According to r2SCAN on HSE06 geometries, Mo_Hf in monoclinic HfO2 (P2_1/c) (charge +1, spin 1/2, about C1 symmetry, nucleus: Mo with 7 O at 1.89 to 2.26 Å, part of the defect and with the most spin) has an atomic spin population (Voronoi partitioning) of 0.815 electrons.
According to scalar-relativistic ωB97M-V, the beryllium–cadmium neutral-atom pair in isolation (lowest electronic state found, relative to the separate atoms) (remark: not checked against measurements) has an interaction energy ΔE_int at 2.6 Å of 0.113 eV.
According to r2SCAN-D4/SMD//B3LYP-D4, H3PO4 attack on a Si(OH)3-OSi(OH)3 cluster representing SiO2 with Si–O bond rupture in aqueous medium (3 further explicit waters, etchant at 1 mol/L, associative path) (remark: this method missed its lab check) has a free energy of the pre-reaction complex with respect to the isolated reactants at 25 °C of -1.3 kJ mol⁻¹, a free-energy difference at 25 °C (first intermediate, an adduct, minus separated reactants) of 49.0 kJ mol⁻¹, a free energy of intermediate 2 (an adduct) with respect to the isolated reactants at 25 °C of 67.2 kJ mol⁻¹ and a Gibbs free energy of the product complex relative to the separated reactants at 25 °C of 10.6 kJ mol⁻¹.
At the r2SCAN level, a S_O-Na_i pair in quartz (SiO2) (P3_221) (charge -1) (remark: such values missed their lab check) shows an initial-state chemical shift of the oxygen 1s binding energy for one atom 1.8 Å from the centre of the defect, referenced to the perfect lattice of -0.72 eV, an initial-state chemical shift of the oxygen 1s binding energy for one atom 2.0 Å from the centre of the defect, referenced to the perfect lattice of -0.90 eV, an initial-state chemical shift of the oxygen 1s binding energy for one atom 2.2 Å from the centre of the defect, referenced to the perfect lattice of -1.33 eV, an initial-state chemical shift of the oxygen 1s binding energy for one atom 3.2 Å from the centre of the defect, referenced to the perfect lattice of -0.15 eV, an initial-state chemical shift of the oxygen 1s binding energy for one atom 3.3 Å from the centre of the defect, referenced to the perfect lattice of -0.92 eV and an initial-state chemical shift of the oxygen 1s binding energy for one atom 3.5 Å from the centre of the defect, referenced to the perfect lattice of -0.20 eV.
At the ωB97M-V/SMD//B3LYP-D4 with 12 explicit outer waters level, the solute C10H16N2O8 in liquid H2O (singlet, protonated at amine N ×2 and carboxyl O ×2; ligand, in any protonation state: ethylenediaminetetraacetate) shows a ⟨Σq_IAO⟩ of the outer waters of -0.18 e.
At the r2SCAN+rVV10 level, the band of the wag of BH2 bonded to two Ge (one mode per cell) at the reacting site after the step BH3(g) → BH2* + H* (at the two atoms of one dimer (bare Ge and bare Ge)) on silicon (001) (clean, 2x1 reconstruction) (2.4 nm² cell) (remark: the product may have lower forms) shows a harmonic frequency of 760 cm⁻¹ and a harmonic wavenumber with deuterium substituted for hydrogen of 608 cm⁻¹.
At the ωB97M-V//ωB97X-D3(BJ) level, gaseous GeH3(SH) (name: (sulfanyl)germane) shows a proportion of S 3p character in the vertically ionised molecular orbital of 90 %, a proportion of H 1s character in the vertically ionised molecular orbital of 9 % and an RMS radius of the orbital vacated by vertical ionization of 1.5 angstrom.
At the r2SCAN level, a Zn atom (neighbours O at 1.92, 1.96 and 1.98 Å; nearest metal Zn at 2.74 Å; 1.99 Å from the defect) with the most spin in its sphere at an O vacancy (charge +1; the missing O was bonded to 4 Zn; nearest metals Zn at 2.0 Å, Zn at 2.1 Å, Zn at 2.2 Å, Zn at 3.2 Å and Zn at 3.3 Å) in In-Ga-Zn oxide (amorphous, 1:1:4 metal atomic ratio) (remark: not checked against measurements; a learned potential made the glass; the isotropic part lacks core polarization; this form is never the stable one in HSE06) shows an A_iso(⁶⁷Zn) of 229 MHz, a ⁶⁷Zn HFC tensor principal value of least magnitude of 218 MHz, a principal value of A(⁶⁷Zn) with the second-largest magnitude of 220 MHz and a ⁶⁷Zn hyperfine tensor eigenvalue of greatest magnitude of 248 MHz.
At the PBEsol + Boltzmann transport with a constant mean free path level, Ti4P3 (I-43d) (r2SCAN structure) (remark: the same calculation in r2SCAN missed its lab check) shows an ordinary Hall coefficient R_0 in the weak-field limit at 295 K (negative for electron-like carriers) of -3.40 ×10⁻¹⁰ m³/C.
According to PBE0-D3(BJ)//ωB97X-D3(BJ), the gas-phase dissociation Te(vinyl)2 → Te(vinyl) + C2H3 (remark: not checked against measurements) has a BDE(0 K) of 2.58 eV.
At the transition-state theory on PBEsol with r2SCAN+rVV10's prefactor level, Al adatom (single) on Al(111), top layer Al_3Zn in composition (remark: not checked against measurements; the added element's arrangement is assumed; the prefactor is assumed, and may be tenfold off) shows an exchange rate per path with a surface atom at 25 °C of 2.4e+07 s⁻¹, an exchange rate per path with a surface atom at 100 °C of 2.6e+08 s⁻¹, an exchange rate per path with a surface atom at 250 °C of 4.1e+09 s⁻¹ and an exchange rate per path with a surface atom at 400 °C of 1.9e+10 s⁻¹.
According to r2SCAN+rVV10, rocksalt MgO with 3 Mg replaced by Be in a supercell of 16 formula units (one quasi-random cell, stress-free) (remark: not checked against measurements) has an energy ΔE relative to a phase-separated mixture of 0.812 MgO (B1) and 0.188 BeO (B4) of 257.4 meV per formula unit.
At the rev-vdW-DF2 level, CH2C* dissociation to CHC* + H* at the (321) surface of molybdenum (remark: not checked against measurements) shows a reaction energy for separately adsorbed reactants and products of -0.71 eV.
At the PBEsol + defect scattering theory level, substitutional O (O_Si) in the off-centre configuration in NiSi (Pnma) (remark: not checked against measurements) shows an average residual resistivity per at.% over crystal directions, dilute limit of 29.9 μΩ cm per at.%.
At the r2SCAN-D4//ωB97X-D3(BJ) level, the pre-reactive complex of the abstraction NiCl2 + H → NiCl + HCl in the gas phase (doublet) (remark: not checked against measurements) shows a ΔH_298 with respect to the isolated reactants of -169.0 kJ mol⁻¹.
According to r2SCAN+rVV10, a freestanding (001)-oriented ZrO2 thin film 3 cation layers thick, cut from the ferroelectric orthorhombic Pca2_1 phase (polar axis c, 1×2 cell, with 1 × (O²⁻ added on the positive face and O²⁻ taken off on the negative face) per 53 Å² cell) (remark: not checked against measurements; it may have no barrier to the lower form; only metastable) has an interplanar spacing of cation planes 1 and 2, indexed from the surface the polarization points toward of 2.544 angstrom and an interplanar spacing of cation planes 2 and 3, indexed from the surface the polarization points toward of 2.514 angstrom.
According to scalar-relativistic ωB97M-V, the silver–lead neutral-atom pair in isolation (lowest electronic state found, head-on collision, by centre-of-mass energy) (remark: not checked against measurements) has an internuclear separation at closest approach for E = 300 eV of 1.021 angstrom, an internuclear separation at closest approach for E = 1000 eV of 0.764 angstrom and an internuclear separation at closest approach for E = 3000 eV of 0.561 angstrom.
According to ωB97M-V/SMD//B3LYP-D4 with no outer waters, the aqueous conversion of [In(C2H6O2)(H2O)5]³⁺ (octahedral, singlet, ligand bound by 1 alcohol OH, protonated at alcohol O and coordinated alcohol O) to [In(C2H6O2)(H2O)6]³⁺ (capped trigonal prismatic, singlet, ligand bound by 1 alcohol OH, protonated at alcohol O and coordinated alcohol O) (balanced by liquid water; ligand, in any protonation state: ethylene glycol) (remark: not checked against measurements) has a ΔG°(25 °C) of 10.8 kJ mol⁻¹.
According to r2SCAN+rVV10 on r2SCAN geometries, indium interstitial in amorphous Si2N2O (charge +1, Fermi level at mid-gap, mean over cells' lowest sites) (remark: not checked against measurements; a learned potential made the glass) has an E_sol (ref. bulk In) of 1.02 eV and a solution energy relative to a free indium atom of -1.63 eV.
At the B2GP-PLYP-D3(BJ)//ωB97X-D3(BJ) level, gas-phase Ni(CO)2(OH2) fragmentation yielding Ni(CO)2 and H2O (remark: not checked against measurements) shows a BDE(0 K) of 0.79 eV.
At the r2SCAN+rVV10 level, RuCpEt(CO)2 adsorbed on bare Co(0001) (coverage 0.68 per nm², intact) (remark: the program warned about an electronic state) shows a deformation energy of the surface of 0.25 eV, an adsorbate deformation energy of 2.47 eV, an interaction energy of the deformed adsorbate and surface of -5.03 eV and a nonlocal dispersion contribution to the adsorption energy of -1.00 eV.
At the r2SCAN ΔSCF on r2SCAN+rVV10 geometries level, a Cl atom (bonded to Ta) of intact adsorbed TaCl5 on clean Ru(0001) (coverage 0.99 per nm²) (remark: its lab check passed, but had no case like this; a charge-transfer final state, so the main line may lie higher) shows a Cl 2p3/2 binding energy (referenced to the Fermi level, calibrated to one measured line) of 197.72 eV.
At the r2SCAN-D4//PBE0-D3(BJ) level, the gas-phase reaction SnMe3(SiH3) → SnMe3 + SiH3 shows a ΔH_diss(298 K) of the bond of 259.5 kJ mol⁻¹.
According to r2SCAN+rVV10//rev-vdW-DF2, Rh(CH3C(O)CHC(CH2)O)(C2H4)2 adsorbed on Rh(111) precovered with 15.9 Si per nm² (1.57 nm² cell) (remark: the same calculation in rev-vdW-DF2 missed its lab check on clean surfaces; the slab's lower magnetic state isn't used; it binds differently on the clean surface) has a change in adsorption energy relative to the clean surface (positive = weaker binding) of 0.17 eV.